Computed values

crystal	system	theory	remark	log10 of the equilibrium fractional coverage by the intact molecule at 250 °C, ignoring reactions
amorphous SiO₂ surface bearing 4.1 OH groups per nm²	HfCl4 adsorbed on a full inhibitor layer of CF3COOH (bound by CF3COOH + OH* → C2O2F3* + H2O; 3.4 per nm²), less one molecule per cell,, 1.45 nm² surface unit cell, gas-phase pressure of 10 Pa	transition-state theory on rev-vdW-DF2//r2SCAN+rVV10	not checked against measurements; one patch of a glass that a learned potential made; the slab has a lower form; with estimated vibrations	-7.7